{"formula": "fifth intermediate in the aqueous cleavage of the Si-N bond of Si(NH2)2(OH)-NHSiH3 (a cluster model of silicon nitride) by H2SO4", "case": "3 further explicit waters, etchant at 1 mol/L, its parts already together, associative path; at this point: adduct", "xc": "B3LYP-D4/C-PCM", "Si–N distance to the leaving group [Å]": 1.972}
{"formula": "oxygen vacancy in amorphous mixed Ga–Zn oxide, metal ratio Ga:Zn = 1:2", "case": "156-atom supercell, sample 1", "xc": "HISS", "remark": "a learned potential made the glass; not checked against measurements", "(+2/0) charge transition level below the conduction band minimum, between the most stable site of each charge state [eV]": 0.33}